Computed values

Task: estimate the AMSET (on r2SCAN's bands) result for Cd8SnSi3O16 [C222] (wavelength: 365, thickness: 1000, diameter: 30, bias: 2, gap: HSE06, bands: semilocal).
Answer: mobility of electrons in the photodiode 63.7 cm²/(V s) and mobility of holes in the photodiode 1.3 cm²/(V s)